DFT results

Calculations on tetragonal (P42/nmc) ZrO2 with Ga on 6.25% of the cation sites and compensating vacancies on 1.56% of the O sites (clamped to the polar phase's (001) plane at +1% biaxial strain, in its own lowest orientation, one quasi-random Zr30Ga2O63 cell) with r²SCAN+rVV10 (remark: the tetragonal cell is distorted, and is tetragonal only on average) yield a mean Bader charge on Ga atoms of 1.99 e, a mean Bader charge on Zr atoms of 2.69 e and a mean Bader charge on O atoms of -1.34 e.
With HSE06 ΔSCF on r²SCAN+rVV10 geometries, we obtain for a C atom (in C9H17HfN2; bonded to 3 H and N; one of 4 alike) of the adsorbed product of the step Si-H* + HfCp(NMe2)3 → Si-Hf(C5H5)(NMe2)2* + HNMe2 on Si(100)-(2×1), with one H on each dimer atom (coverage 0.85 per nm²) (remark: its lab check passed, but had no case like this; the product may have lower forms) a BE(C 1s) relative to E_vac of the surface prior to adsorption (single-line experimental calibration) of 290.72 eV.
Calculations on CH₂CC/Al₃Sc(111) with mixed Al/Sc termination with optB88-vdW//rev-vdW-DF2 (remark: the same calculation in rev-vdW-DF2 missed its lab check) yield an E_f (vs. CH₄(g), H₂(g)) of 4.03 eV.
Calculations on substitutional Cl on Al sites at the RhAl(110)/O-terminated α-quartz SiO₂(0001) coincidence interface (substituting for Al 0.5 Å from the interface plane, towards the SiO2, one solute atom per 1.25 nm², matched at 10:6 surface cells, rotated by 0°, SiO2 strained by 0.9% and -1.1%) with DFT (r2SCAN) (remark: not checked against measurements; an idealized interface, with no sites tried inside the SiO2; the partner has distorted; a lower structure may exist; a lower, rearranged form isn't counted; the solute relaxes over 1 Å off that site) yield a segregation energy relative to a substitutional site in bulk RhAl (negative = favorable segregation) of -2.54 eV.
Calculations on amorphous TiN with one Ti atom replaced by Mo (averaged over sites) with PBEsol on r²SCAN geometries (remark: not checked against measurements; a learned potential made the glass; sites were chosen for an easy hop of the host's atom) yield a solute–vacancy binding energy for an adjacent Ti vacancy (positive = attraction) of -0.05 eV.
With HSE06 (partly with r²SCAN force constants) + T-matrix and Boltzmann transport, we obtain for Mn substituting for Mg in rock-salt magnesia (defect density 1e20 cm-3, +2 charge state, 3 unpaired spins, electron-phonon scattering not included) (remark: the same calculation in r2SCAN missed its lab check on dopants that give free carriers; the defect's scattering is probably a little low; leaves out scattering by the defect's spin or reorientation) a ⟨τ_ph-def⁻¹⟩ at 2 THz (IFC perturbation only) of 0.10 ns⁻¹, a ⟨τ_ph-def⁻¹⟩ at 3 THz (IFC perturbation only) of 0.53 ns⁻¹, a ⟨τ_ph-def⁻¹⟩ at 4 THz (IFC perturbation only) of 1.6 ns⁻¹, a ⟨τ_ph-def⁻¹⟩ at 6 THz (IFC perturbation only) of 25 ns⁻¹, a ⟨τ_ph-def⁻¹⟩ at 8 THz (IFC perturbation only) of 86 ns⁻¹ and a ⟨τ_ph-def⁻¹⟩ at 12 THz (IFC perturbation only) of 150 ns⁻¹.
Calculations on a slab model of the monoclinic ZrO₂ (1̄01) surface (P21/c, free-standing, 8 cation layers) (3 H₂O adsorbed on each surface per 35 Å² cell) with r²SCAN+rVV10 (remark: the same calculation in HSE06 missed its lab check; sensitive to the arrangement of H; the k-mesh can miss a band edge) yield an IP (bulk VBM, average of both sides) of 6.40 eV.
With RPBE//rev-vdW-DF2, we obtain for WCl3 (R-3) (remark: not checked against measurements; has imaginary modes; open d shells are described poorly without a U) an enthalpy of formation at 298 K from solid W and Cl₂ gas at 1 bar (harmonic approximation) of -0.676 eV per atom.
Calculations on gaseous CoH2F (name: fluorodihydridocobalt) with ωB97M-V//ωB97X-D3(BJ) (remark: a ground state's spin is unsure; a species has a lower, rearranged form; a structure keeps a stray imaginary mode) yield a ΔE for anion relaxation from the neutral equilibrium structure of -1.74 eV.
With LAK on r²SCAN geometries, we obtain for a Ga atom (bonded to 4 O; 3.12 Å from the defect) at an O vacancy (charge 0; the missing O was bonded to 1 In and 2 Zn; nearest metals In at 2.0 Å, Zn at 2.2 Å, Zn at 2.6 Å, Ga at 3.1 Å and Ga at 3.3 Å) in a-InGaZnO₄ at a low density of 4.75 g/cm³ (remark: such values missed their lab check; a learned potential made the glass; includes a lasting rearrangement of the glass) a ⁷¹Ga quadrupolar coupling constant C_Q of 20.3 MHz.
With RPBE//rev-vdW-DF2, we obtain for the reaction Mo((CH3)3CN)2(N(CH3)2)2* → Mo((CH3)3CN)2(CH3NCH2)(N(CH3)2)* + H* on Mo(110) precovered with 1.1 (CH3)3CN per nm² (supercell area of 1.75 nm²) (remark: an adsorbed state may be short-lived; the reactant is unbound in this method, so this means little) a transition-state energy relative to the adsorbed reactant of 0.36 eV.
With r²SCAN+rVV10, we obtain for hydroxylated monoclinic HfO₂(1̄11) with 2.3 terminal and 2.3 bridging OH per nm², after adsorption of 6.1 HF per nm² (1.31 nm² supercell) (remark: a rebuilt layer, which a real surface needn't reach) a broken back-bond count per simulation cell of 6.
With ωB97M-V//ωB97X-D3(BJ), we obtain for dissociative ionization of gaseous SnH₃(OH) by electron impact to give SnH₃ + OH⁺ + 2 e⁻ (remark: not checked against measurements) a reaction threshold energy from thermochemistry at 0 K of 16.80 eV.
Calculations on an In atom (bonded to 5 O; to 6 O without the defect; 2.85 Å from the defect) at an O vacancy holding one H (charge -1; as H on metal; the missing O was bonded to 3 In and 1 Zn; nearest metals Ga at 1.7 Å, In at 1.7 Å, In at 2.5 Å, In at 2.9 Å and Zn at 3.2 Å) in amorphous In-Ga-Zn oxide (In:Ga:Zn = 4:1:1) with DFT (r2SCAN) (remark: not checked against measurements; a learned potential made the glass; metals trap two of the electrons, and in HSE06 such forms are almost never as stable as charge +1; without the cell's charged background, about 0.2 eV higher per unit of positive charge; with the core hole its sign may differ) yield an In 1s XPS binding energy shift (initial-state approximation) referenced to the mean of all In sites in the defect-free film of 0.36 eV and a change in the atom's initial-state In 1s binding energy on introducing the defect of 0.19 eV.
Calculations on rock-salt CaO (Fm-3m) with r²SCAN+rVV10 with PBEsol's Born charges and ε∞ yield a static relative permittivity (at 0 K) of 14.2.
With rev-vdW-DF2//r²SCAN+rVV10, we obtain for the reaction N-H* + HfCl4 → N-HfCl3* + HCl at a full inhibitor layer of dichlorodimethylsilane (bound by SiMe2Cl2 + H* → SiC2H6Cl* + HCl; 2.6 per nm²), less one molecule per cell, on amorphous Si₃N₄ with surface densities of 4.3 NH₂ and 4.3 NH per nm² (surface cell area 1.16 nm²) (remark: not checked against measurements; from a constrained structure, not a true saddle; its edge-sharing tetrahedra may be unusually reactive; one patch of a glass that a learned potential made; the products lie above the transition state; the slab has a lower form) a transition-state energy relative to the separated reactants of -0.33 eV and a ΔE_TS, inhibited minus uninhibited surface, each at its best site of 0.74 eV.
Calculations on the reaction NH3* → NH2* + H* on Ir(111) precovered with 7.8 F per nm² (1.03 nm² cell) with RPBE//rev-vdW-DF2 (remark: not checked against measurements) yield a reaction energy with each species adsorbed separately of 1.29 eV.
Calculations on a two-atom system of uncharged Pd and Ta in free space (lowest state found, referenced to the free atoms) with scalar-relativistic CCSD(T) (remark: not checked against measurements; lacks spin-orbit coupling, which matters here) yield an energy relative to the separated atoms at R = 1.8 Å of 0.996 eV.
Calculations on Al on Ga's site with added F near the interface of amorphous SiO2 on amorphous InGaZnO4 (model 2) (2.3 Å into the amorphous InGaZnO4 from interface 1) with hybrid DFT (HSE06) (remark: one site in one model; a metastable level; the glass itself may hold the carrier; the passivant doesn't stay bonded at the defect; includes a wider rearrangement of the stack; its depth differs with its charge; this method missed its lab check) yield a trap energy E_T − E_V for the +1/0 transition, with respect to the a-InGaZnO₄ valence band of 2.01 eV.
With B2GP-PLYP-D3(BJ)//ωB97X-D3(BJ), we obtain for the ionizing electron–TaCl₄(OH) collision in the gas phase that yields the TaCl₄ cation, a neutral OH fragment and 2 free electrons (remark: not checked against measurements) a reaction threshold energy from thermochemistry at 0 K of 11.46 eV.
With hybrid DFT (HSE06), we obtain for an N-Ga2Al dangling bond near the polar Al₀.₂₅Ga₀.₇₅N/Si₃N₄ interfaces (0.8 Å into the Al0.25Ga0.75N from interface 2, the N face, (000-1), of Al0.25Ga0.75N against Si3N4, total charge 0, reaction: N• + H2 → N-H + H) (remark: one path at one site in one model; the released atom ends up bonded, not free; more than one step, with one saddle converged; not checked against measurements) an apparent activation energy relative to the separated neutral dangling bond and gas-phase H₂ of 0.54 eV.
With BEEF-vdW + harmonic transition-state theory on rescaled rev-vdW-DF2 geometries and vibrations, we obtain for outward fluorine transport at the MoSi₂(112) surface (tetragonal phase, Si termination) (areal density 1.2 F atoms/nm², from the strongest binding site no more than 2.15 Å below the surface to the strongest one on it) (remark: not checked against measurements; a host atom moved far off its site; the saddle leads to a state with a displaced host atom) a log10 k (k in s⁻¹) at 200 °C of 3.0, a log10 k (k in s⁻¹) at 300 °C of 4.8 and a log10 k (k in s⁻¹) at 400 °C of 6.0.
With ωB97M-V//ωB97X-D3(BJ), we obtain for the gas-phase dissociative electron attachment e⁻ + Ta(NtBu)F3 → TaF3⁻ + NtBu (remark: not checked against measurements) a reaction threshold energy from thermochemistry at 0 K of 5.02 eV.
Calculations on CH adsorbed on Al-terminated θ-CuAl₂(001) (supercell area of 1.46 nm²) with rev-vdW-DF2 (remark: the surface itself rearranges) yield a work function of the adsorbate-covered surface at 2.7 per nm² of 4.11 eV, a mean Bader charge per adsorbate at 2.7 per nm² of -2.10 e, a work function of the adsorbate-covered surface at 5.5 per nm² of 4.15 eV, a mean Bader charge per adsorbate at 5.5 per nm² of -2.11 e, a work function of the adsorbate-covered surface at 6.2 per nm² of 4.07 eV and a mean Bader charge per adsorbate at 6.2 per nm² of -2.10 e.